Task: estimate the r2SCAN+rVV10 result for a neutral vacant Nb site in rhombohedral Nb$_2$V$_3$Al (R$\bar{3}$m, #166) (24-atom cell, from the pure elements) (remark: doubtful: it includes the strain energy of another functional's geometry).
Answer: E$_{form}$ 4.45 eV

Q: What does r²SCAN give for a neutral vacant Fe site in rhombohedral FeCo$_3$PtNi$_3$ (R$\bar{3}$m, #166) (32-atom cell)?
A: The near-Fermi-level density of states (DOS, window half-width ≈ 0.4 eV) is 0.933 states/eV per atom, the electron spin polarization in an energy window around E$_F$ is -70.55 % and the largest single-site spin moment (m$_{max}$) is 3.085 μB.

Task: estimate the WC result for the (100) surface of La2Sb (I4/mmm) (9.1 Å film).
Answer: γ$_{surf}$ 1.01 J/m^2

Q: What does rMS-RPBEl give for a (101) slab of tetragonal RuNi$_2$Al$_3$ (P4/mmm, #123) (8.4 Å film)?
A: The near-Fermi-level density of states (DOS, window half-width ≈ 0.2 eV) is 0.528 states/eV per atom.

Task: estimate the SCAN+rVV10 result for triclinic ordered BiI$_{0.5}$Br$_{2.5}$ (P1, #1).
Answer: enthalpy of mixing ΔH$_{mix}$ from the R$\bar{3}$ end members BiBr$_3$ and BiI$_3$ 3.089 meV atom⁻¹

Experimentally, undoped PbO2 (β, P42/mnm) has an optical gap of 1.7 eV.
Q: What does HSE12s give for Sc substituting for Pb in β-PbO2 (P42/mnm) (1 in 8)?
A: The calculated largest gap near E$_F$ is 0.488 eV and the calculated energy of the lowest unoccupied state relative to the highest occupied state is 0.000 eV.

Q: What does HSE give for triclinic Ti$_4$Ru$_2$Ir (P$\bar{1}$, #2) (remark: doubtful: it includes the strain energy of another functional's geometry)?
A: The formation energy per atom is -0.89 eV/atom.

Task: estimate the PET-MAD-S 1.6 (machine-learned potential) result for tetragonal WPd$_5$Cu$_4$ (P4/mmm, #123).
Answer: shear modulus (VRH average) 63.46 GPa, Hill-averaged Young's modulus 168.7 GPa, C$_{11}$ 257.8 GPa, C$_{12}$ 89.62 GPa, C$_{13}$ 149.8 GPa and C$_{33}$ 188.1 GPa

Q: What does optB88-vdW give for a (100) slab of monoclinic ordered InP$_{0.6}$As$_{0.4}$ (C2, #5) (9.4 Å film)?
A: The electron affinity is 3.81 eV.

Task: estimate the PET-OMat-S (machine-learned potential) result for a neutral vacant Y site (16-fold site) in triclinic Y$_3$RhSi$_3$ (P$\bar{1}$, #2) (28-atom cell, from the pure elements).
Answer: E$_{form}$ 3.45 eV

Task: estimate the r²SCAN result for a film with its surfaces parallel to the (001) planes of Fe$_2$Pd$_6$Ag (about 8 Å thick (on the ordered crystal's own axes), with Co for the outermost Fe).
Answer: near-Fermi-level density of states (DOS, window half-width ≈ 0.2 eV) 0.618 states/eV per atom, electron spin polarization in an energy window around E$_F$ -49.98 % and largest single-site spin moment (m$_{max}$) 2.438 μB

Q: What does GGA-PBEsol give for the (010) surface of Ni7In3 (C2/m) (3.8 Å film)?
A: The work function is 4.57 eV.

Q: What does mBEEF give for NbWRh2Ni4 (Cmmm)?
A: The near-Fermi-level density of states (DOS, window half-width ≈ 0.4 eV) is 0.897 states/eV per atom.

Q: What does PBEsol+DMFT give for a (10-10) film of VIrGa (about 12 Å thick (on the ordered crystal's own axes), with Al for the outermost Ga)?
A: The largest local d moment surviving at long times in the paramagnet is 0.945 μB, the instantaneous d-shell moment (maximum over sites) is 2.144 μB and the quasiparticle mass renormalization is 1.483.

Task: estimate the GGA-PBEsol result for a Mo-on-Cu substitution in 3R-CuInO$_2$ (1 in 7).
Answer: energy of substitution 2.58 eV

Q: What does HSE give for a neutral Pt-on-Ag antisite in monoclinic Pt$_2$AgSe$_4$ (P2/m, #10) (28-atom cell, from the pure elements) (remark: doubtful: it includes the strain energy of another functional's geometry)?
A: The E$_{form}$ is 1.07 eV.